Crystal; Space group; Method; Result
InBO2; P4_1; r2SCAN; "DOS effective mass m_d* of the conduction band 1.3 mₑ; effective density of states for electrons at T = 300 K 3.8e+19 cm⁻³; energy offset of the second conduction band from the first 0.17 eV; m_h* 4.8 mₑ; m_h* (DOS) 10 mₑ; N_v at 300 K 8.1e+20 cm⁻³"
TiFeRh4Zn2; P4/mmm; r2SCAN; formation enthalpy -0.63 eV atom⁻¹
Rb2MnSnSe4; Fddd; r²SCAN+rVV10; "average Bader volume of Rb 30.3 Å3; average Bader volume of Mn 15.5 Å3; average Bader volume of Sn 20.4 Å3; average Bader volume of Se 40.9 Å3"
BaTiS4; C2/c; r²SCAN+rVV10; formation enthalpy -1.52 eV atom⁻¹
Y2Fe3Al9; C2/c; r2SCAN; "number of electrons in occupied 4d states per Y atom 2.4; Y 4d-band center vs. E_F (occupied states) -2.27 eV; number of electrons in occupied 3d states per Fe atom 7.0; Fe 3d-band center vs. E_F (occupied states) -1.91 eV; number of electrons in occupied 3p states per Al atom 2.2; Al 3p-band center vs. E_F (occupied states) -3.35 eV"
Cs4NdAc3S8; R-3m; r²SCAN+rVV10; "mean atoms-in-molecules (AIM) charge on Cs 0.79 e; mean atoms-in-molecules (AIM) charge on Nd 1.98 e; mean atoms-in-molecules (AIM) charge on Ac 2.06 e; mean atoms-in-molecules (AIM) charge on S -1.42 e"
Ti3VCo4; P4/mmm; r2SCAN; site-resolved magnetic moment (V) 0.74 Bohr magnetons
Co2ScSnO6; R3; r²SCAN+U; "calculated E_g (direct) 2.81 eV; calculated SOC-corrected band gap 2.59 eV"
SrRuIrP2; I-4m2; r2SCAN; "spectral extent of optical hyperbolicity 0.00 eV; mean imaginary part of the interband dielectric function from 800 to 2500 nm 9.6"
LaRh3In2; P6/mmm; r2SCAN; "plasma frequency ω_p 4.78 eV; rms electron group velocity at E_F 5.60 ×10⁵ m/s; ρ_0λ product 13.4 ×10⁻¹⁶ Ω m²; lowest free-carrier plasma energy 3.66 eV; highest plasma frequency ω_p in any direction 6.46 eV; product of bulk resistivity and mean free path (ρ_0λ) along the optimal axis 7.83 ×10⁻¹⁶ Ω m²"
BiSiF7; P2_1; r²SCAN shifted to the HSE06 gap; "index of refraction for b-polarized light (589 nm) 1.56; n (λ = 589 nm, E at 35° to a) 1.56; n at 589 nm along the indicatrix axis 45° from the crystallographic c axis 1.58"
La3Y4; I4/mmm; r2SCAN; resistivity × MFP, worst axis 217 ×10⁻¹⁶ Ω m²